DFT results

AuIrRb4C4 (space group P-3m1) by DFT-PBE -> volume 27.7 Å^3/atom
Cr2PAs (space group Pmn21), +2% uniaxial strain along [010] by DFT (LDA) -> DOS near E_F (about ±0.2 eV) 0.963 states/eV per atom, spin polarization around the Fermi energy 37.64 %, maximum local spin moment 1.000 μB
Ge3Si (space group P-6m2), -3% uniaxial strain along [0001] by DFT (LDA) -> strain energy 10.16 meV atom⁻¹, uniaxial stress (tension positive) -4.884 GPa
AlScN2 (space group P4/mmm) by DFT-r2SCAN -> calculated direct band gap 1.138 eV
IrMn3N (space group P-4m2), -2.4% uniaxial strain along [100], other dimensions held by SevenNet-l3i5 (machine-learned potential) (remark: doubtful) -> strain energy 6.389 meV atom⁻¹, uniaxial stress (tension positive) -7.031 GPa
WSnSe5 (space group I4mm) by LAK (remark: doubtful: it includes the strain energy of another functional's geometry) -> formation energy from the elements 0.18 eV atom⁻¹
ZnSnO2 (space group P4mm) by PBE+D3(BJ) -> volume 16.8 Å^3/atom
zinc-blende indium phosphide (space group F-43m), -0.5% uniaxial strain along [110] by r2SCAN+D3(BJ) -> calculated band gap 1.08 eV [lab value: unstrained InP (F-43m): band gap 1.35 eV (300 K)]
NbNiGe2Si2 (space group C2) by PET-OMat-S (machine-learned potential) -> formation energy from the elements -0.04 eV atom⁻¹
Al2ZnSiN4 (space group Pm) by DFT-PBE -> effective mass of electrons 0.31 m₀
InCu2Ag (space group F-43m) by DFT-PBE -> volume 16.0 Å^3/atom
Zr2NbN3 (space group Immm) by DFT-PBEsol -> DOS near E_F (about ±0.4 eV) 0.375 states/eV per atom
B2 CuPd (space group Pm-3m) by DFT-PBE -> ħω_p (directional average) 5.678 eV, product of resistivity and electron mean free path, averaged over directions 9.792 10⁻¹⁶ Ω m²
lanthanum gallate (space group Imma), +1.5% uniaxial strain along [001] by DFT-HSE06 -> calculated direct band gap 4.900 eV [lab value: unstrained LaGaO3 (orthorhombic perovskite, Pnma): band gap 4.4 eV]
MoWSe2Te2 (space group P-6m2), +2.4% biaxial strain in the (0001) plane by PBE+D3(BJ) -> lattice parameter a 3.456 Å, c lattice constant 13.12 Å, ρ_calc 8.476 g/cm^3, mean nearest-neighbour (NN) spacing 2.638 Å, shortest bond length from Se to its first coordination sphere 2.572 Å, longest Se bond length in the first coordination shell 2.572 Å
AlGa3As4 (space group Amm2) by DFT-r2SCAN -> effective mass of electrons 0.05 m₀